Computed values

With PBEsol ΔSCF on r2SCAN geometries, we obtain for an Al atom (bonded to 5 O at 1.81 to 2.02 Å; 3.9 Å into the amorphous Al2O3 from the electrode's outer plane) in a stack of amorphous Al2O3 layer contacted on both sides by Pt(111) (remark: atoms' shifts narrowly missed their lab check; one small model of the interface; the shift's zero is unsure by a few tenths of an eV; the frozen core made Al's shifts 12% off in test molecules) an Al 2p binding energy shift relative to the average in amorphous Al2O3 at 3 to 5.5 Å from the metal of 0.25 eV, an initial-state contribution to the Al 2p core-level shift relative to the mean line in the amorphous Al2O3 at 3 to 5.5 Å from the metal of 0.15 eV and a final-state part of the Al 2p CLS (vs. a-Al2O3 mean, 3–5.5 Å from the metal) of 0.10 eV. With RPBE on r2SCAN geometries, we obtain for V-for-Ru substitution in amorphous Ru50Ta50 (site average) (remark: the same calculation in r2SCAN missed its lab check; a learned potential made the glass; only 1 site gave a value; sites were chosen for an easy hop of the host's atom) an Ea(vacancy hop) − Ea(Ru self-hop), from barrier difference minus vacancy binding of 0.05 eV. Calculations on CHC* on O-precovered Ir(111), 3.9 O nm⁻² (1.03 nm² surface supercell) with rev-vdW-DF2 yield a total net Bader charge summed over the adsorbate atoms of -0.40 e, a work function shift upon adsorption of -0.35 eV and a highest harmonic vibrational frequency of the adsorbate of 3146 1/cm. Calculations on Si–O bond hydrolysis of the low-k SiCOH model cluster Si(CH3)(OH)2-OSi(OH)3 in liquid water (pure water, 3 explicit water molecules added, via the associative pathway) with ωB97M-V/SMD//B3LYP-D4 (remark: this method missed its lab check; the change with temperature is unreliable) yield a Gibbs energy of activation at 80 °C taken as the largest increase from the reactants or any preceding minimum of 112.9 kJ/mol, a log₁₀(k_TST/s⁻¹) per bond (pure H₂O, 80 °C) of -3.8, a Gibbs energy of activation at 160 °C taken as the largest increase from the reactants or any preceding minimum of 129.7 kJ/mol and a log₁₀(k_TST/s⁻¹) per bond (pure H₂O, 160 °C) of -2.7. With transition-state theory on rev-vdW-DF2//r2SCAN+rVV10, we obtain for the reaction O-[C3H9Si]* + MoOCl4 → O-MoCl4(O[C3H9Si])* at a full inhibitor layer of (dimethylamino)trimethylsilane (bound by SiMe3(NMe2) + H* → SiC3H9* + C2H7N; 2.8 per nm²) on amorphous SiO2 with 4.1 OH per nm² (1.45 nm² cell, gas at 10 Pa) (remark: not checked against measurements; one patch of a glass that a learned potential made; the slab has a lower form; with estimated vibrations) an Arrhenius activation energy of the reaction from the adsorbed state at 400 °C of 1.90 eV, a lg(k/s⁻¹) for the reaction starting from the adsorbed state, 400 °C of -2.5, a log10 of the reverse rate constant in s⁻¹ at 400 °C of 1.9 and a log10 of the forward turnover frequency in s⁻¹ at 400 °C, neglecting the reverse reaction of -12.7. With RPBE on r2SCAN geometries, we obtain for vacancy-assisted Co migration in zirconium boride (ZrB2) in P6/mmm (substitutional on the Zr site, paired with V_Zr) (remark: not checked against measurements; may not be converged with the cell's size) a solute–vacancy binding energy (positive = attractive) of 0.07 eV. Calculations on a Zn atom (bonded to 4 O; 3.45 Å from the defect) at an O vacancy (charge +2; the missing O was bonded to 1 In, 1 Ga and 1 Zn; nearest metals Ga at 2.1 Å, Zn at 2.1 Å, In at 2.5 Å, Ga at 3.0 Å and Zn at 3.4 Å) in amorphous-phase InGaZnO4 with r²SCAN (remark: such values missed their lab check; a learned potential made the glass) yield a ⁶⁷Zn quadrupole coupling C_Q (eQV_zz/h) of -19.2 MHz and an electric-field-gradient (EFG) asymmetry η of 0.69. Calculations on GaAs (F-43m) with Si on 3.7% of the Ga sites (8.1×10²⁰ cm⁻³) (periodic array of neutral dopants, at the undoped r2SCAN lattice, no spin-orbit coupling) with r²SCAN (remark: not checked against measurements) yield a v_doped/v_undoped (band velocity at the Fermi surface, supercell folding corrected) of 0.99, an unfolded spectral weight at the Fermi wave vector kF of 82 %, a relative Si weight in the band's Fermi-surface states of 8.0 % and a wavefunction weight of the undoped band on the replaced atom at kF of 2.3 %. Calculations on Cr(CO)6 adsorbed on Si(111), with one H on each top Si atom (coverage 0.87 per nm², intact) with ωB97M-V//r2SCAN+rVV10 (remark: not checked against measurements) yield an adsorption energy E_ads (negative = exothermic) of -0.34 eV. With RPBE//rev-vdW-DF2, we obtain for the decomposition of adsorbed CH3CH2CH2C to adsorbed CH3CH2CHC and adsorbed H on silicon-terminated TiSi(210) (indexed with b < c < a) (remark: not checked against measurements) an energy of reaction with all species adsorbed separately of 0.46 eV. Calculations on the elementary step CH3CHCHN(CH3)CH3* → N(CH3)2* + CH3CHCH* on NiSi(111) with mixed Ni/Si termination with rev-vdW-DF2 (remark: this method missed its lab check) yield an activation barrier relative to the adsorbed reactant of 0.90 eV and an apparent activation barrier, referenced to the gas-phase reactant of -1.15 eV. With GGA-PBEsol, we obtain for the step edge parallel to [-12-10] (vicinal tilt toward (0001)) between (10-11) terraces of ruthenium metal (Ru) in P63/mmc ((30-34) vicinal slab, no reconstruction, step height 1 layer, terrace width 15.6 Å, short first interlayer spacing on the terrace, lowest-energy step-edge termination (PBEsol), minimum coordination number 7 at Ru) a reduction in step energy per period due to relaxation of 78 meV, a number of missing neighbors within 3.15 Å per step period, in excess of those of the terraces of 1.38, a period along the step edge of 2.69 Å and a h_step of 2.04 Å. With r2SCAN-D4/SMD//B3LYP-D4, we obtain for the aqueous cleavage of the Si-O bond of Si(OCH3)2(CH2CH2CH3)-OCH3 by acid hydrolysis with H3O⁺ (3 further explicit waters, etchant at 1 mol/L, associative path) (remark: this method missed its lab check; the change with temperature is unreliable; probably too high, as the hydronium must stay beside the bond) a log₁₀(k_TST/s⁻¹) per bond (80 °C, [etchant] = 1 M) of -1.8 and a log₁₀(k_TST/s⁻¹) per bond (160 °C, [etchant] = 1 M) of -0.9. With r2SCAN+rVV10, we obtain for a free-standing (111) film of 8 cation layers cut from polar orthorhombic (Pca21) Hf0.5Zr0.5O2 (polar axis c, Hf and Zr in alternate planes, with 4 × (O replaced by 2 F) on each face per 45 Å² cell) (remark: not checked against measurements) an avg. O bond length (O CN = 3, positive polar face) of 2.09 Å, a mean Bader charge of 3-coordinate oxygen at the positively polarised face of -1.28 e, an avg. O bond length (O CN = 4, positive polar face) of 2.23 Å and a mean Bader charge of 4-coordinate oxygen at the positively polarised face of -1.34 e. With r²SCAN, we obtain for a substitutional B impurity at the Si site complexed with a Si vacancy defect (BSi–VSi) in 4H-carborundum (both defect sites at hexagonal (h) Si positions, net magnetization 2 μB in charge state -1 and 3 μB in charge state -2, with charge state -1 in a metastable structure) (remark: may be a broken-symmetry spin state; the spin is unsure; the pair isn't bound at some charges; such values missed their lab check) an emission linewidth at 0 K for electron capture by the -1 charge state of 0.31 eV and an emission FWHM at 0 K for hole capture in charge state -2 of 0.31 eV. With LAK on r2SCAN geometries, we obtain for an O atom (bonded to 2 Ga and 1 Zn; 4.00 Å from the defect) at interstitial H (charge -1; as a hydroxyl; nearest metals Zn at 2.4 Å, Zn at 2.5 Å, Zn at 2.6 Å, Zn at 2.8 Å and Ga at 2.8 Å) in amorphous Ga-Zn-O with Ga:Zn = 2:1 (remark: such values missed their lab check; a learned potential made the glass; metals trap two of the electrons, and in HSE06 such forms are almost never as stable as charge +1; includes a lasting rearrangement of the glass) a C_Q (e²qQ/h) of ¹⁷O of 4.97 MHz. With DD-PBE0 on r2SCAN geometries, we obtain for an Ge-atom interstitial in amorphous SiCN:H film material with hydrogen concentration of 39 at.% (EF = Eg/2 above the VBM) (remark: not checked against measurements; the glass is a bond-switching model; no lower charge was tried) a q of the most stable charge state of 0.00 e. With a mean-field microkinetic model on RPBE//rev-vdW-DF2 (worse than guessing on published processes), we obtain for thermal ALD of NiAl on Al/Ni-terminated NiAl(110) from Ni(Me-amd)2, then Al(CH3)3 (doses: 10 Pa for 2 s then 100 Pa for 10 s, with 5 s purges, Me-amd: N,N'-dimethylacetamidinate) (remark: this model missed its lab check; growth from the precursor alone may be false; the precursor already loosens a ligand as it lands; the model has no sink for the precursor's carbon, so any that stays limits growth; no growth of NiAl, with solid C favoured; that may be false, as this functional puts deposition too far uphill; not yet steady) a net Al deposition per ALD cycle at 100 °C of 0.00 atoms/nm² and a net Ni deposition per ALD cycle at 100 °C of 0.031 atoms/nm². With rev-vdW-DF2, we obtain for Ta(NH2)F3 adsorbed on N-terminated ε-TaN(10-11) a shortest interfacial Ta–N bond, adsorbate Ta to surface N of 2.13 Å, a d_min(Ta_ads-Ta_surf) of 2.76 Å, a shortest interfacial F–Ta bond, adsorbate F to surface Ta of 2.10 Å, a shortest interfacial N–Ta bond, adsorbate N to surface Ta of 2.19 Å, a longest Ta-F bond length in the adsorbate of 2.14 Å and a d_Ta–N of the adsorbed species of 2.15 Å. With r²SCAN, we obtain for an O atom (bonded to 2 Ga and 1 Zn; 2.58 Å from the defect) at interstitial H (charge -1; as H on metal; nearest metals Ga at 1.6 Å, Ga at 2.1 Å, Zn at 2.9 Å, Ga at 3.2 Å and Ga at 3.2 Å) in amorphous phase of In-Ga-Zn-O with 2:1:2 cation stoichiometry (remark: not checked against measurements; a learned potential made the glass; usually not the lowest form at this charge; without the cell's charged background, about 0.2 eV higher per unit of positive charge; with the core hole its sign may differ) an initial-state oxygen 1s core-electron binding energy minus its mean value in the film without defects of -0.38 eV and an O 1s binding energy shift without final-state effects, relative to the same atom in the absence of the defect of -0.03 eV. With r²SCAN, we obtain for H_i in a-In-Ga-Zn-O (In:Ga:Zn = 1:1:2) (remark: a learned potential made the glass; the activation energy is too high, to judge by measurements) a standard deviation across samples of the long-range diffusion barrier starting from the lowest-energy site, charge +1 of 0.14 eV. Calculations on the reaction Si-O + H2O → Si-OH + H-O of one molecule with one Si-O bond in vitreous CaMgSi2O6 (avg. over 3 typical bond sites) with r2SCAN on r2SCAN+rVV10 geometries (remark: the same calculation in r2SCAN+rVV10 missed its lab check on reaction energies; a learned potential made the glass; the search is unsure in glasses with a metal; at some sites the attacked bond doesn't fully break; at some sites it includes a lasting rearrangement of the glass) yield an energy of the product minus that of the free molecule plus the empty glass of 0.39 eV. Calculations on an isolated pair of neutral Cr and As atoms (lowest electronic state found, classical scattering by the repulsive part of the potential, As striking Cr at rest, by laboratory energy) with scalar-relativistic r2SCAN (remark: not checked against measurements) yield a Sn at 244 eV of 443 eV Å², a Sn at 732 eV of 814 eV Å², a Sn at 2441 eV of 1380 eV Å² and a Sn at 7323 eV of 2090 eV Å². With PBE0-D3(BJ)//ωB97X-D3(BJ), we obtain for the gas-phase dissociative ionization e⁻ + Hf(NEt2)4 → Hf(NEt2)3 + NEt2⁺ (rearranged) + 2 e⁻ (remark: not checked against measurements) a thermochemical threshold at 0 K of 9.09 eV.